First-principles data

copper cobaltite in #141, element: Co by PBEsol+U+V (U and V by linear response) => largest moment of an atom by PBEsol+U+V 0.75 μB
Fe2O5P in #15, element: Fe by PBEsol+U+V (U and V by linear response) => largest moment of an atom by PBEsol+U+V 3.94 μB
BeCuO2 in #131, element: Cu by PBEsol+U+V (U and V by linear response) => largest moment of an atom by PBEsol+U+V 0.66 μB
VO in Pmmn, element: V by PBEsol+U+V (U and V by linear response) => largest moment of an atom by PBEsol+U+V 2.24 μB
Rh2FeCuO5 in #187, element: Fe by PBEsol+U+V (U and V by linear response) => largest moment of an atom by PBEsol+U+V 3.64 μB
W2MnBa4LiO12 in #156, element: Mn by PBEsol+U+V (U and V by linear response) => largest moment of an atom by PBEsol+U+V 4.20 μB
Tc3VTi6O20 in #109, element: V by PBEsol+U+V (U and V by linear response) => largest moment of an atom by PBEsol+U+V 1.70 μB
Sr2AlGeRu2O10 in #13, element: Ru by PBEsol+U+V (U and V by linear response) => largest moment of an atom by PBEsol+U+V 1.38 μB
Sc6FeCu5O13 in #187, element: Fe by PBEsol+U+V (U and V by linear response) => largest moment of an atom by PBEsol+U+V 3.69 μB